Computed values

a single Co adatom on Cu(111) with Mg in a quarter of its top layer by transition-state theory on PBEsol with r²SCAN+rVV10's prefactor (remark: not checked against measurements; the added element's arrangement is assumed) → adatom hop rate per path along the easy diffusion direction at 25 °C 0.050 s⁻¹, adatom hop rate per path along the easy diffusion direction at 100 °C 33 s⁻¹, adatom hop rate per path along the easy diffusion direction at 250 °C 53000 s⁻¹, adatom hop rate per path along the easy diffusion direction at 400 °C 3.2e+06 s⁻¹